Simulation summary

crystal & symmetry & method & net magnetic moment [μB per atom] \\
\hline
KBa(CO3)F & P-6m2 & r2SCAN+rVV10 & 0.00 \\